First-principles data

r2SCAN run on FePS (Pmn2_1) finished: averaged Fe self-IFC = 270 N/m, averaged P self-IFC = 222 N/m, averaged S self-IFC = 227 N/m
r2SCAN run on AgSrSeF (P4/nmm) finished: averaged Ag self-IFC = 42 N/m, averaged Sr self-IFC = 92 N/m, averaged Se self-IFC = 80 N/m, averaged F self-IFC = 71 N/m
r2SCAN run on Cu2(CH4N2S)(CN)2 (P2_1) finished: averaged Cu self-IFC = 129 N/m, averaged C self-IFC = 701 N/m, averaged N self-IFC = 764 N/m, averaged H self-IFC = 271 N/m, averaged S self-IFC = 225 N/m
r2SCAN+U run on NiSnO3 (nickel(II) stannate) (R3c) finished: averaged Ni self-IFC = 207 N/m, averaged Sn self-IFC = 401 N/m, averaged O self-IFC = 219 N/m
r2SCAN run on VPtO4 (I4_1md) finished: averaged Pt self-IFC = 688 N/m, averaged V self-IFC = 300 N/m, averaged O self-IFC = 264 N/m
r2SCAN run on Mg2SbN (P6_3/mmc) finished: averaged Mg self-IFC = 136 N/m, averaged Sb self-IFC = 41 N/m, averaged N self-IFC = 204 N/m
r2SCAN run on Ho2Be2SiO7 (P-421m) finished: averaged Ho self-IFC = 238 N/m, averaged Be self-IFC = 284 N/m, averaged Si self-IFC = 758 N/m, averaged O self-IFC = 294 N/m
r2SCAN+U run on Sr2FeF7 (P21/c) finished: averaged Sr self-IFC = 128 N/m, averaged Fe self-IFC = 279 N/m, averaged F self-IFC = 102 N/m
r2SCAN run on Bi2MgO6 (P42/mnm) finished: averaged Bi self-IFC = 431 N/m, averaged Mg self-IFC = 148 N/m, averaged O self-IFC = 189 N/m
r2SCAN+U run on NiBiLaBaO6 (P1) finished: averaged Ba self-IFC = 125 N/m, averaged La self-IFC = 152 N/m, averaged Bi self-IFC = 474 N/m, averaged Ni self-IFC = 158 N/m, averaged O self-IFC = 141 N/m
r2SCAN+rVV10 run on MgGaAlTe3Se (P1) finished: averaged Mg self-IFC = 81 N/m, averaged Ga self-IFC = 134 N/m, averaged Al self-IFC = 145 N/m, averaged Te self-IFC = 110 N/m, averaged Se self-IFC = 117 N/m
r2SCAN run on CrSr2N3 (P-1) finished: averaged Sr self-IFC = 105 N/m, averaged Cr self-IFC = 637 N/m, averaged N self-IFC = 223 N/m